## Li4SnSiP4 (Amm2)
PBE results
N(E) within ~0.2 eV of EF: 0.218 states/eV per atom

## Ge7C (P3m1), +1.6% biaxial strain in the (0001) plane, other dimensions held
r2SCAN results
remark: doubtful: the k-mesh, or the interpolation on it, may be too coarse
N(E) within ~0.2 eV of EF: 0.064 states/eV per atom

## L10 TiGa
PBEsol results
N(E) within ~0.2 eV of EF: 0.685 states/eV per atom
Fermi-surface average of vF: 4.261 10⁵ m/s

## tetragonal Hf4NbN5 (I4/mmm), -1.2% biaxial strain in the (100) plane
revPBE results
remark: doubtful
N(E) within ~0.2 eV of EF: 0.329 states/eV per atom

## GaAlNP (Pmm2), +1% biaxial strain in the (010) plane, other dimensions held
rVV10 results
remark: doubtful
N(E) within ~0.2 eV of EF: 0.031 states/eV per atom

## HfZrSe4 (R-3m)
PBEsol results
N(E) within ~0.2 eV of EF: 0.375 states/eV per atom

## tetragonal MnFeAl2Sn2 (P-4m2), -3.6% biaxial strain in the (001) plane
LDA results
N(E) within ~0.2 eV of EF: 0.721 states/eV per atom
spin polarization near the Fermi level: -52.04 %
largest local magnetic moment (spin contribution): 1.951 μB

## rhombohedral HgSnAsBi (R3m)
PBE results
N(E) within ~0.2 eV of EF: 0.439 states/eV per atom

## monoclinic PtIrNi2Si4 (Pm)
vdW-DF2 results
N(E) within ~0.2 eV of EF: 0.275 states/eV per atom

## Cd (Im-3m)
r2SCAN+D3(BJ) results
N(E) within ~0.2 eV of EF: 0.392 states/eV per atom

## rhombohedral PbAg4Sb2 (R-3m)
r2SCAN results
N(E) within ~0.2 eV of EF: 0.185 states/eV per atom

## monoclinic Ni3AuCu2Sn2 (Pm), -2.4% biaxial strain in the (001) plane
PBEsol results
N(E) within ~0.2 eV of EF: 0.466 states/eV per atom
E_strained − E_unstrained: 6.986 meV/atom
mean in-plane stress σ∥ (positive = tensile): -1.452 GPa